Calculated properties

## Pb2Hg3Te5 (I-4m2)
TASK results
conduction-band effective mass: 0.34 mₑ

## AsOF (Cc), +3% biaxial strain parallel to (100), zero out-of-plane strain
r2SCAN+D3(BJ) results
conduction-band effective mass: 0.91 mₑ

## Mg2SiGeO6 (P1), [001] axis strained uniaxially by -1.5%
r²SCAN results
conduction-band effective mass: 0.44 mₑ

## Mg3V2Se8 (R-3m)
r²SCAN results
remark: doubtful
conduction-band effective mass: 1.05 mₑ

## ordered Mg0.75Cd0.25O (Cmmm)
mTASK results
conduction-band effective mass: 0.34 mₑ

## Sb2O3 (P-421c)
r²SCAN results
conduction-band effective mass: 0.46 mₑ

## ZnAs2Te (R3m), +1% biaxial strain parallel to (0001), zero out-of-plane strain
r2SCAN+D3(BJ) results
remark: doubtful
conduction-band effective mass: 0.23 mₑ

## BaLaNiSbO6 (Cm)
r²SCAN results
remark: doubtful
conduction-band effective mass: 1.09 mₑ

## C4H4Cl2 (P-1)
TASK results
conduction-band effective mass: 1.61 mₑ

## CdMg5S5Se (P3m1)
HSE06 results
conduction-band effective mass: 0.28 mₑ

## LaAsO4 (I41/amd)
PBEsol results
conduction-band effective mass: 0.55 mₑ

## Rb2CdGeSe4 (I-4), [100], [001] shear strain component = +1.5%
HSE06 results
conduction-band effective mass: 0.31 mₑ

## C16H4Cl4N4 (P-1), +0.5% (001) biaxial strain
r2SCAN+rVV10 results
conduction-band effective mass: 2.93 mₑ

## Mg3ZnIn2P2N8 (P1)
HSE06 results
conduction-band effective mass: 0.30 mₑ

## ZnLuAlSe4 (I-4)
BEEF-vdW results
conduction-band effective mass: 0.38 mₑ

## LaAgSeTe (R-3m)
r²SCAN results
conduction-band effective mass: 0.50 mₑ